Calculated properties

Crystal  Symmetry  System  Theory  Remark  Result
solid Al(iPr-guan)3  -  molecular solid in P1̄, primitive cell of 2 formula units, assumed to pack like the corresponding indium compound  PBE0-D4//rev-vdW-DF2  the same calculation in rev-vdW-DF2 missed its lab check on differences between like compounds  E_sub (no ZPE or thermal corrections) 120.1 kJ/mol; ΔH_sub(298 K) 116.6 kJ/mol; D4 dispersion correction to the static sublimation energy 145.7 kJ/mol
GaF3(01-12) at its fivefold site  -  ligand transfer F* + SiCl4 → Cl* + SiFCl3, which hands Cl to a top Ga atom (originally bonded to 5 F), 2.01 nm² cell  transition-state theory on rev-vdW-DF2//r2SCAN+rVV10  r2SCAN+rVV10 missed its lab check on barriers  log10 r (r in s⁻¹ per free site) from the gas phase at 1 Torr, 150 °C 1.3; log10 r (r in s⁻¹ per free site) from the gas phase at 1 Torr, 250 °C 1.1; log10 r (r in s⁻¹ per free site) from the gas phase at 1 Torr, 350 °C 1.0; log10 of the rate constant (s⁻¹) from the adsorbed state at 150 °C 7.2; log10 of the rate constant (s⁻¹) from the adsorbed state at 250 °C 8.1; log10 of the rate constant (s⁻¹) from the adsorbed state at 350 °C 8.7
wurtzite GaN  -  Ge_N defect, charge 0, spin 1/2, about C1 symmetry, nucleus: Ga with 3 N at 1.91 to 1.93 Å and 1 Ge at 2.33 Å, 2.33 Å from the atom with the most spin  PBEsol on HSE06 geometries  -  CQ(⁶⁹Ga) 29.4 MHz; Voronoi spin population of the atom 0.135 electrons
clean Mo(110) surface  -  reaction MoO2Cl2 → MoO2Cl* + Cl* at a full inhibitor layer of butylamine (bound by BuNH2 → C4H10N* + ½ H2; 5.9 per nm²), less one molecule per cell,, simulation cell cross-section 1.54 nm²  r2SCAN+rVV10  not checked against measurements; from a constrained structure, not a true saddle; the inhibitors move aside, over an unknown barrier; the top may be a constrained point on the way into the layer  TS energy relative to separated reactants 0.14 eV
Co/Rh(100) (single adatom)  -  -  r2SCAN+rVV10  the program warned about an electronic state  d_min(adatom–Rh) at the lowest-energy adsorption site 2.45 Å; adsorption height at the most stable site, measured from the clean surface's topmost atom 1.55 Å; q_Bader at the most stable adsorption site 0.37 e; absolute Hirshfeld spin moment of the adatom at its most stable site 2.41 Bohr magnetons
the reaction cyclo[CH2CH2CHCHCH2CHCHCH]* → cyclo[CH2CHCHCHCH2CHCHCH]* + H* on Al-terminated θ-CuAl2(001)  -  -  harmonic transition-state theory on rev-vdW-DF2  this method missed its lab check on barriers  log₁₀ of the forward rate constant kf (s⁻¹) at 200 °C 2.0; log₁₀ of the forward rate constant kf (s⁻¹) at 300 °C 3.9; log₁₀ of the forward rate constant kf (s⁻¹) at 400 °C 5.3; 300 °C reverse rate constant per site at unit coverages, log10(k/s⁻¹) 4.7
a-In–Ga–Zn–O with cation ratio In:Ga:Zn = 2:1:1  -  In atom (neighbours O at 2.09, 2.10, 2.16, 2.19 and 2.23 Å; nearest metal In at 3.12 Å; 4.32 Å from the defect) at an O vacancy (charge +1; the missing O was bonded to 3 In; nearest metals In at 1.8 Å, In at 2.1 Å, In at 2.3 Å, In at 3.1 Å and Ga at 3.3 Å)  HSE06 on r2SCAN geometries  not checked against measurements; a learned potential made the glass; it may ionize in a larger cell; this method's Ga and In couplings were 30 to 70% too small in two measured radicals; the isotropic part lacks core polarization; this form is never the stable one in HSE06  isotropic hyperfine parameter a for In-115 177 MHz; principal value of A(¹¹⁵In) with the smallest magnitude 174 MHz; second-strongest principal hyperfine coupling to the indium-115 nucleus 175 MHz; A_max(¹¹⁵In) (hyperfine principal value of largest magnitude) 182 MHz
adlayer of dmap on Al/Ni-terminated NiAl(110)  -  1.64 nm² cell, dmap: 1-dimethylamino-2-propoxide  r2SCAN+rVV10//rev-vdW-DF2  not checked against measurements  coverage-dependent average formation energy per adsorbate, θ = 0.6 nm⁻², relative to CH₄, H₂O, NH₃ and H₂ in the gas phase 3.32 eV; coverage-dependent average formation energy per adsorbate, θ = 1.2 nm⁻², relative to CH₄, H₂O, NH₃ and H₂ in the gas phase 3.47 eV; coverage-dependent average formation energy per adsorbate, θ = 1.8 nm⁻², relative to CH₄, H₂O, NH₃ and H₂ in the gas phase 3.60 eV; coverage-dependent average formation energy per adsorbate, θ = 2.4 nm⁻², relative to CH₄, H₂O, NH₃ and H₂ in the gas phase 3.81 eV; coverage-dependent average formation energy per adsorbate, θ = 3.0 nm⁻², relative to CH₄, H₂O, NH₃ and H₂ in the gas phase 4.00 eV; coverage-dependent average formation energy per adsorbate, θ = 4.3 nm⁻², relative to CH₄, H₂O, NH₃ and H₂ in the gas phase 4.25 eV
polar orthorhombic (Pca21) ZrO2 with Al on 6.25% of the cation sites and W on 3.12% of the cation sites  -  stress-free, one quasi-random Zr29Al2WO64 cell, single domain, axis 1 the long one and 3 along the polarization as counted from fluorite  DFT (LDA)  not checked against measurements  C11 358 GPa; C22 380 GPa; C33 373 GPa; C23 129 GPa; C13 113 GPa; C12 142 GPa
SiI₂ adsorbed at the Ru/Si-terminated (110) face of CsCl-type RuSi  -  -  detailed balance with unit sticking on RPBE//rev-vdW-DF2  the same calculation in rev-vdW-DF2 missed its lab check on binding energies; some starts fell apart, so it may be short-lived  common logarithm of the desorption rate coefficient k_des in s⁻¹ at 200 °C 2.5; common logarithm of the desorption rate coefficient k_des in s⁻¹ at 300 °C 5.0; common logarithm of the desorption rate coefficient k_des in s⁻¹ at 400 °C 6.7
AlN (wurtzite), In content 8.33% and Y content 8.33% of cation sites  -  unstressed, disorder represented by a single Al₄₀In₄Y₄N₄₈ quasirandom cell  DFT-PBEsol  -  static dielectric constant in the c-plane, strain-clamped 9.33; static relative permittivity εr along c at constant strain 11.14
zinc-blende AlP  F4̄3m  Sb_P defect, neutral charge state  DFT-HSE06  -  on-site IFC of Sb (isotropic) 12.4 eV/Å²
titanium silicide TiSi₂  Fddd  phosphorus trapped by the titanium vacancy, P surrounded by 7 Si and 4 Ti, one Si transferred from the Si to the Ti sublattice, including the cost of creating the vacancy, P from PH₃ decomposition with H₂ evolution, removed Ti relative to the pure element  RPBE on rescaled r2SCAN geometries  not checked against measurements  energy of solution ΔE_sol (ZPE not included) 4.04 eV; impurity solution energy after r2SCAN zero-point correction 3.86 eV
CH₃Br(a) → CH₃(a) + Br(a) on the Si-terminated (110) face of Mo₃Si  -  -  rev-vdW-DF2  -  length of the breaking C-Br bond in the transition state 2.62 Å; magnitude of the imaginary frequency at the transition state in the rigid-slab approximation 326 1/cm; net adsorbate charge at the transition state from Bader analysis -0.35 e; E_ZPE(TS) − E_ZPE(IS) -0.09 eV
a-In-Zn-O (cation ratio In:Zn = 1:2)  -  O atom (bonded to 1 In and 3 Zn at 1.95 to 2.25 Å), pristine structure from quench run 1  DFT-r2SCAN  such values missed their lab check; a learned potential made the glass  ¹⁷O quadrupole coupling constant (C_Q) -3.36 MHz; electric field gradient asymmetry parameter 0.22
clean GaAs(111)B-(2×2) surface  -  reaction Ga(CH3)3(g) → Ga(CH3)2* + CH3* (dissociative adsorption) at two atoms of one trimer (bare As and bare As), periodic surface cell, 1.66 nm²  rev-vdW-DF2//r2SCAN+rVV10  not checked against measurements  E_ads before reaction (negative = bound) -0.47 eV; reaction energy at the most stable site found, from separated reactants to product -0.71 eV
SiHCl₃ + HI → SiCl₃I + H₂ (gas-phase protonolysis)  -  -  ωB97X-D3(BJ)  -  Si–H interatomic distance for the bond that reacts in the first reactant 1.47 Å; Mayer bond order of the first reactant's reacting silicon–hydrogen bond 0.94; Hirshfeld atomic charge on silicon in reactant 1 0.35 e; reacting H-I bond distance in reactant 2 1.61 Å; Mayer's bond order for the reacting hydrogen-iodine bond in the second-listed reactant 0.99
a-In–Ga–Zn–O with cation ratio In:Ga:Zn = 4:2:3  -  Ga atom (bonded to 4 O; 2.46 Å from the defect) at an O vacancy (charge +2; the missing O was bonded to 1 In, 1 Ga and 1 Zn; nearest metals Zn at 2.0 Å, Ga at 2.5 Å, In at 2.5 Å, Zn at 3.2 Å and Ga at 3.6 Å)  LAK on r2SCAN geometries  such values missed their lab check; a learned potential made the glass  nuclear quadrupole coupling constant C_Q of ⁷¹Ga 19.1 MHz
reaction Ru(acac)3(g) + 6 Al(C2H5)3(g) → RuAl6(s) + 3 CH3CHCHC(CH3)O(g) + 27/2 C2H4(g) + 9/2 C2H6(g) + 3 H2O(g)  -  acac: acetylacetonate  rev-vdW-DF2  this method missed its lab check, putting depositions too far uphill  ΔEel for the reaction 5.47 eV; reaction Gibbs energy at 200 °C with all gaseous species at partial pressures of 1 bar -6.52 eV; reaction Gibbs energy at 300 °C with all gaseous species at partial pressures of 1 bar -8.83 eV; reaction Gibbs energy at 400 °C with all gaseous species at partial pressures of 1 bar -11.10 eV
Si-Si oxidation in the SiH₂(SiH₃)-SiH₃ silicon cluster model by Br₂(aq)  -  concerted oxidation with 3 additional explicit waters, etchant concentration 1 mol L⁻¹  ωB97M-V/C-PCM//B3LYP-D4  this method missed its lab check  Gibbs free energy of association of the separated reactants into the reactant complex at 25 °C 35.3 kJ/mol; Gibbs energy of the transition state relative to the separated reactants (Si-Br forms, Si-O forms, Si-Si breaks and Br-Br breaks, 25 °C) 87.9 kJ/mol; Gibbs free energy of the product complex relative to the separated reactants at 25 °C -277.1 kJ/mol
Cu₂O(100) with a bridging OH density of 5.6 nm⁻², as a model of the native oxide on Cu  -  ethanol adsorbed, simulation cell cross-section 1.43 nm²  transition-state theory on r2SCAN+rVV10  not checked against measurements  activation energy for molecular desorption from the Arrhenius equation at 250 °C 0.67 eV; log10 of the pre-exponential factor for molecular desorption in s⁻¹ at 250 °C 16.6; log10 of the molecular desorption rate constant in s⁻¹ at 150 °C 8.6; log10 of the molecular desorption rate constant in s⁻¹ at 250 °C 10.1; log10 of the molecular desorption rate constant in s⁻¹ at 350 °C 11.1; log10 of the molecular desorption rate constant in s⁻¹ at 450 °C 11.9
lanthanum-doped wurtzite Al₀.₇₅Sc₀.₂₅N (4.17% of cation sites)  -  no applied stress, one SQS realization with cell contents Al₃₄Sc₁₂La₂N₄₈, uniformly poled (one domain)  DFT-HSE06  the same calculation in r2SCAN+rVV10 missed its lab check  piezoelectric tensor component d33 13.6 pm/V; piezoelectric tensor component d31 -5.3 pm/V; piezoelectric tensor component d15 -3.7 pm/V; effective piezoelectric coefficient d33,f of a clamped film along c 8.33 pm/V
otherwise H-covered Si(001)-2×1 with rebonded SB steps  -  reaction Si3H8(g) → Si3H7* + H* (dissociative adsorption) at two neighbouring rebonded atoms at a step's foot (bare Si and bare Si), 4.73 nm² cell  rev-vdW-DF2//r2SCAN+rVV10  not checked against measurements  E_ads before reaction (negative = bound) -0.83 eV; reaction energy ΔE, separated reactants → product -2.73 eV
gas-phase reaction In(acac)3 + H2O → In(OH)(acac)2 + Hacac  -  acac: acetylacetonato  r2SCAN-D4//PBE0-D3(BJ)  not checked against measurements  ΔH(298 K) of reaction 81.4 kJ/mol